(311) twin boundary of MnP-structured NiSi
functional: DFT-PBEsol
remark: not checked against measurements; the cut leaves faces that lie above the crystal's plain ones
work of separation: 3.56 J/m²

a-Al2O3 with a surface OH coverage of 7.2 per nm², reaction O-H* + GeH4 → O-GeH3* + H2, slab cell with a surface area of 1.11 nm²
functional: rev-vdW-DF2//r2SCAN+rVV10
remark: r2SCAN+rVV10 missed its lab check on barriers; a higher saddle may lie on the way; a lower path may exist; includes a surface proton's move; one patch of a glass that a learned potential made; other bonds change too; the slab has a lower form
activation barrier (from the adsorbed state): 1.63 eV

bare Mo(110), tricarbonyl(cycloheptatriene)molybdenum adsorbed on a full inhibitor layer of aniline (bound by aniline → C6H6N* + ½ H2; 2.6 per nm²), less one molecule per cell,, 1.54 nm² cell, gas at 10 Pa
functional: transition-state theory on rev-vdW-DF2//r2SCAN+rVV10
remark: not checked against measurements; the adsorbed molecule has taken so much charge that it has all but reacted; with estimated vibrations
log10 of the equilibrium fractional coverage by the intact molecule, ignoring reactions (250 °C): 0.0

water-induced splitting of the Si–N linkage of Si(OH)3-NHSiH3 (a molecular model of silicon nitride) in aqueous media, 3 additional explicit water molecules, pure water, associative mechanism
functional: r2SCAN-D4/SMD//B3LYP-D4
remark: this method missed its lab check
Gibbs energy of the reactant complex relative to the separated reactants (25 °C): 6.3 kJ/mol
Gibbs energy of the first transition state relative to the separated reactants (Si-O forms and 2 H transfers, 25 °C): 73.3 kJ/mol
Gibbs energy of the intermediate relative to the separated reactants (adduct, 25 °C): 22.3 kJ/mol
Gibbs energy of the product complex relative to the separated reactants (25 °C): -28.7 kJ/mol

monoclinic B4C [Cm, monoclinic], As_i defect, best-case growth conditions for incorporation, μ_As = -0.51 eV with the elemental standard state as zero
functional: r2SCAN with HSE06 band edges
remark: a lower state may be missing; an unsure finite-size correction; the guest may have taken a host atom's site; not checked against measurements
formation energy with Fermi level at valence band top (charge +3): 6.42 eV

an isolated pair of neutral Ca and Hg atoms, lowest electronic state found, spin-unrestricted
functional: scalar-relativistic CCSD(T)
remark: unlike r2SCAN's
net number of unpaired spins (2.2 Å apart): 0.00
net number of unpaired spins (2.4 Å apart): 0.00

a-HfO2 with a surface OH coverage of 6.7 per nm², reaction O-H* + HfCp2Cl2 → O-Hf(C5H5)2Cl* + HCl (HfCp2Cl2 = dichlorobis(cyclopentadienyl)hafnium) at a full inhibitor layer of bis(dimethylamino)dimethylsilane (bound by SiMe2(NMe2)2 + H* → SiC4H12N* + C2H7N; 1.7 per nm²), 1.19 nm² supercell, gas pressure 10 Pa
functional: transition-state theory on r2SCAN+rVV10
remark: not checked against measurements; from a constrained structure, not a true saddle; one patch of a glass that a learned potential made; with estimated vibrations
log10 of the net rate per site in s⁻¹, ignoring competing reactions (150 °C): -12.1
log10 of the net rate per site in s⁻¹, ignoring competing reactions (250 °C): -9.6
log10 of the net rate per site in s⁻¹, ignoring competing reactions (350 °C): -7.8

potassium–iron neutral-atom pair in isolation, interaction energy as a fraction of the bare internuclear repulsion, lowest state identified
functional: scalar-relativistic r2SCAN
remark: not checked against measurements
screening function (1.1 Å apart): 0.00657
screening function (1.2 Å apart): 0.00461
screening function (1.3 Å apart): 0.00320
screening function (1.4 Å apart): 0.00222
screening function (1.5 Å apart): 0.00155
screening function (1.6 Å apart): 0.00113

wurtzite GaN [P63mc, hexagonal], N_i defect, charge +1, spin 1, about Cs symmetry, nucleus: N with 1 N at 1.26 Å and 2 Ga at 1.96 Å, part of the defect and with the most spin, mean of 2 alike
functional: r2SCAN on HSE06 geometries
quadrupole coupling eQVzz/h of ¹⁴N: 0.72 MHz
net spin on the atom (in its Voronoi cell): 0.788 electrons

CHCO(ads) → CHC(ads) + O(ads) on Rh(111) at an O precoverage of 6.0 nm⁻², lateral cell area: 1.01 nm²
functional: RPBE//rev-vdW-DF2
remark: not checked against measurements
reaction energy (each species adsorbed separately): 1.42 eV

the aqueous equilibrium [NbOF(OH)2(H2O)2] ⇌ [NbOF(OH)3(H2O)]⁻ + H⁺
functional: r2SCAN-D4/SMD//B3LYP-D4 with 12 explicit outer waters
remark: the same calculation in ωB97M-V/SMD missed its lab check; the method's mean absolute error on like measurements is 2.6 log units
pKa at 25 °C: 7.0

the gas-phase ion-pair formation e⁻ + SiHFBrI → SiHBrI⁺ + F⁻ + e⁻
functional: CCSD(T)//ωB97X-D3(BJ)
remark: not checked against measurements
thermochemical threshold energy at 0 K: 10.56 eV

fluorite-type NiSi2, vanadium at the nickel position
functional: DFT-r2SCAN
remark: not checked against measurements
isotropic principal value of the elastic dipole (positive if it expands the crystal): 5.2 eV

gaseous AlCl2Br⁻, doublet, anion of: bromodichloroaluminium
functional: ωB97X-D3(BJ)
Al-Cl distance (center to ligand): 2.188 Å
Al-Br distance: 2.362 Å
Br-Al-Cl angle: 107 degrees
Cl-Al-Cl angle: 108 degrees

slab model of the monoclinic ZrO2 (010) surface (P21/c, free-standing, 5 cation layers), no adsorbates
functional: r2SCAN+rVV10
remark: not checked against measurements; it may have no barrier to the lower form; only metastable
surface stress along the cell's 5.13 Å edge (positive if tensile): 1.02 N/m
surface stress perpendicular to the cell's 5.13 Å edge (positive if tensile): 2.61 N/m
magnitude of the shear surface stress along the cell's 5.13 Å edge: 0.24 N/m

bare Ru(0001) slab, reaction HfCp(NMe2)3 → C11H22HfN3* + H* (by C-H scission; HfCp(NMe2)3 = (cyclopentadienyl)tris(dimethylamido)hafnium) at a full inhibitor layer of acetic acid (bound by AcOH → C2H3O2* + ½ H2; 7.6 per nm²), less one molecule per cell,, 1.57 nm² supercell, gas pressure 10 Pa
functional: transition-state theory on rev-vdW-DF2//r2SCAN+rVV10
remark: not checked against measurements; a product has no bond to the surface, and might desorb; assumes that the H is carried off; with estimated vibrations
log10 of the net rate per site in s⁻¹, ignoring competing reactions (150 °C): -17.5
log10 of the net rate per site in s⁻¹, ignoring competing reactions (250 °C): -15.5
log10 of the net rate per site in s⁻¹, ignoring competing reactions (350 °C): -14.1